DFT results

BP (F-43m) with O on 1.56% of the P sites (6.7×10²⁰ cm⁻³), periodic array of neutral dopants, at the undoped r2SCAN lattice, site symmetry 3m, no spin-orbit coupling by TASK on r²SCAN geometries (remark: not checked against measurements) => proportion of the CBM wavefunction residing on O 1.2 %, exchange splitting of the conduction band minimum (minority minus majority spin) -0.079 eV